DFT results

## monoclinic Sn4O7 (P2_1/c, monoclinic)
r²SCAN+rVV10 results
thermal-conductivity-weighted median phonon mean free path at 300 K from r2SCAN BTE calculations: 104.7 nm
Γ_4ph/Γ_total of heat-carrying phonons at 300 K (r2SCAN, BTE): 4.0 %

## dmitryivanovite (calcium monoaluminate)
r2SCAN results
thermal-conductivity-weighted median phonon mean free path at 300 K from r2SCAN BTE calculations: 16.5 nm
Γ_4ph/Γ_total of heat-carrying phonons at 300 K (r2SCAN, BTE): 10.1 %
lattice thermal conductivity along the most conductive direction at 300 K (BTE, r2SCAN): 2.95 W/m·K